bare (101) surface of anatase TiO<sub>2</sub>, Cl atom (bonded to Ti, and to Ti of the surface; one of 3 alike) of intact adsorbed TiCl4, surface concentration Γ = 0.86 nm⁻² | r²SCAN on r²SCAN+rVV10 geometries | ground-state partial charge on Cl from Bader analysis -0.57 e | QTAIM charge of Cl in the presence of the core hole, including the hole's charge 0.05 e | screening electrons gained by the adsorbate with the core hole (Bader count, which overstates charge transfer) 0.29 | CLS_max − CLS_min for Cl 2p3/2 over like atoms (initial state) 0.12 eV